First-principles data

Crystal  Symmetry  System  Theory  Remark  Result
monoclinic ZrO2  P2_1/c  -  HLE17  doubtful  hole mass (harmonic mean over directions) 2.471 m_e
PN9  R-3  -  rev-vdW-DF2  -  hole mass (harmonic mean over directions) 4.011 m_e
HfSn4Se10  P-3m1  +1% biaxial strain in the (0001) plane  r²SCAN+D3(BJ)  -  hole mass (harmonic mean over directions) 0.744 m_e; energy relative to the unstrained cell 2.068 meV/atom; mean in-plane stress, positive in tension 1.292 GPa
Ag2CaSiSSe3  Cm  -  DFT (LDA)  doubtful  hole mass (harmonic mean over directions) 0.570 m_e
Ge3Cl4Br2  P-3m1  -  SCAN+rVV10  doubtful  hole mass (harmonic mean over directions) 1.231 m_e
ordered Ga0.2Al0.8As  I-4m2  -  r²SCAN+rVV10  -  hole mass (harmonic mean over directions) 0.238 m_e
MgZn4Se4Te  Imm2  -2.4% biaxial strain in the (001) plane  DFT-PBEsol  doubtful  hole mass (harmonic mean over directions) 0.276 m_e
C28H30O2S2  P-1  at 4 GPa  r²SCAN+D3(BJ)  doubtful: the cell isn't fully relaxed  hole mass (harmonic mean over directions) 1.446 m_e
FrRb2TaTe4  I-42m  -  LAK  -  hole mass (harmonic mean over directions) 0.906 m_e
Al3Ga3S6TeSe2  Cm  +1% biaxial strain in the (001) plane  DFT-PBEsol  -  hole mass (harmonic mean over directions) 0.748 m_e; energy relative to the unstrained cell 0.908 meV/atom; mean in-plane stress, positive in tension 0.737 GPa
Ba2Sr2Se3Te  Pmmm  +2% biaxial strain in the (001) plane, other dimensions held  DFT-r2SCAN  -  hole mass (harmonic mean over directions) 0.481 m_e; energy relative to the unstrained cell 7.592 meV/atom; mean in-plane stress, positive in tension 1.686 GPa
ordered In0.5Al1.5O3  C2/m  -  DFT-r2SCAN  doubtful  hole mass (harmonic mean over directions) 1.405 m_e
C8H9NSe  P-1  +0.75% biaxial strain in the (001) plane  r²SCAN+D3(BJ)  doubtful  hole mass (harmonic mean over directions) 3.346 m_e
SbAlBr6  C2/m  -  AK13  doubtful  hole mass (harmonic mean over directions) 3.707 m_e
O  C2/m  at 1.5 GPa  rev-vdW-DF2  doubtful  hole mass (harmonic mean over directions) 1.625 m_e
Ca2BiInS5  Cmc2_1  at 4 GPa  N12  -  hole mass (harmonic mean over directions) 0.660 m_e